DFT results

Ba₃Bi₂NbO₉ (space group C2/m, no. 12), (100) surface plane
functional: r2SCAN+rVV10
specific surface energy: 0.66 J/m²

CsAs₂Te₄ (space group P1̄, no. 2), (011̄) surface plane
functional: r2SCAN+rVV10
specific surface energy: 0.24 J/m²